Simulation summary

AuMgBa (#187) by PET-OMAD-S (machine-learned potential) -> volume 30.2 Å³/atom
BiGaS2 (#13) by GGA-PBEsol -> density 6.419 g/cm³, mean distance to the nearest neighbour 2.513 Å, lattice constant a 8.423 Å, lattice constant b 3.537 Å, lattice constant c 6.125 Å, β of the conventional cell 103.6 °
Sr5SeS3Te (#8) by GGA-PBEsol -> hole mass (harmonic mean over directions) 0.494 m_e, highest zone-centre vibration of the computed cell 226.8 cm⁻¹, energy of mixing from Sr5Se4Te and Sr5S4Te in the I4/m structure 3.163 meV/atom
B19 VPt (Pmma), +4.5% uniaxial strain along [001] by MEAM (force field) (remark: without LO-TO splitting) -> highest zone-center phonon frequency 277 cm-1
CaBaAs2 (#187), +1% uniaxial strain along [1-100] by PET-OMat-S+D3(BJ) (machine-learned potential) (remark: without LO-TO splitting) -> highest zone-center phonon frequency 208 cm-1
PbHfGe2O8 (#12), on the lattice of HfSnGe2O8 by HSE -> theoretical band gap 3.12 eV
InRh2Fe (#123), -1.5% uniaxial strain along [100] by HSE -> volume 14.9 Å³/atom
Au3Na2KSbP (#160) by PET-OMAD-S (machine-learned potential) -> shear modulus (Hill average) 12.62 GPa, Young's modulus (Hill average) 33.35 GPa, highest zone-centre vibration of the computed cell 325.4 cm⁻¹, energy of mixing from KNa2Au3P2 and KNa2Au3Sb2 in the R-3m structure 8.659 meV/atom, Poisson's ratio (Hill average) 0.322, longitudinal speed of sound in a polycrystal 2.601 km/s